DFT results

Crystal, Space group, System, Functional, Remark, Result
Sc6CoNi3Zn2, #107, "biaxial ε∥ = -0.8%, (001) plane", optB88-vdW, -, electronic density of states near the Fermi level (within about 0.4 eV) 0.727 states/eV per atom
FeIr3, P4/mmm, "+2.25% biaxial strain in the (001) plane, other dimensions held", PBEsol+SOC, -, electronic density of states near the Fermi level (within about 0.4 eV) 1.125 states/eV per atom; largest local spin magnetic moment μ_spin 2.519 μB; maximum magnitude of the site-projected orbital moment 0.119 μB
CrRu2In, R-3m, -, DFT (LDA), not the ground state, electronic density of states near the Fermi level (within about 0.4 eV) 0.959 states/eV per atom; largest local spin magnetic moment μ_spin 1.395 μB
Ru6Zn4SiGe, #12, -, DFT-r2SCAN, -, electronic density of states near the Fermi level (within about 0.4 eV) 0.938 states/eV per atom; maximum phonon frequency at Γ (simulation cell) 366.5 cm⁻¹; mixing energy relative to Ru3Zn2Si and Ru3Zn2Ge in the Cmmm structure 2.501 meV per atom
CaPd2Pb, #71, -, DFT-r2SCAN, -, electronic density of states near the Fermi level (within about 0.4 eV) 0.458 states/eV per atom; maximum phonon frequency at Γ (simulation cell) 204.1 cm⁻¹
Hf8Ir2AgAu, I4/mmm, -, BLYP, -, electronic density of states near the Fermi level (within about 0.4 eV) 0.602 states/eV per atom
Y6P3TeS2, #12, -, DFT-PBEsol, -, electronic density of states near the Fermi level (within about 0.4 eV) 0.330 states/eV per atom
Ag10InSn, #12, -, SCAN+rVV10, -, electronic density of states near the Fermi level (within about 0.4 eV) 0.261 states/eV per atom
MgTi5Al2, Cmmm, -, SCAN, -, electronic density of states near the Fermi level (within about 0.4 eV) 1.012 states/eV per atom
FeB2, #59, -, DFT-HSE06, -, electronic density of states near the Fermi level (within about 0.4 eV) 0.110 states/eV per atom
HfTi5Mo2Ga4, C2/m, +0.8% biaxial strain in the (001) plane, OFR2, -, electronic density of states near the Fermi level (within about 0.4 eV) 0.583 states/eV per atom
V2W, #12, -, DFT-PBEsol, -, electronic density of states near the Fermi level (within about 0.4 eV) 1.131 states/eV per atom; maximum phonon frequency at Γ (simulation cell) 311.0 cm⁻¹